Computed values

Os at the Ga position in InGaZnO4 [P2/m] (Ga and Zn ordered in rows, charge +3, spin 1, about Cs symmetry, nucleus: Os with 5 O at 1.76 to 2.06 Å, part of the defect and with the most spin) was studied in DD-PBE0 on HSE06 geometries (remark: transition-metal guests' couplings missed their lab check; the orbital term is left out, and may be large; the isotropic part lacks core polarization), where its axial part b of the ¹⁸⁹Os hyperfine interaction (A∥ = a_iso + 2b) equals 37.4 MHz.

Within HSE06, the Os interstitial in c-Si (charge 0, spin 1, about Td symmetry, nucleus: Os with 10 Si at 2.45 to 2.72 Å, part of the defect and with the most spin) (remark: transition-metal guests' couplings missed their lab check; the orbital term is left out, and may be large; the isotropic part lacks core polarization; in a test radical the isotropic part was over 25% off the all-electron value) is found to have an axial part b of the ¹⁸⁹Os hyperfine interaction (A∥ = a_iso + 2b) of 0.00 MHz.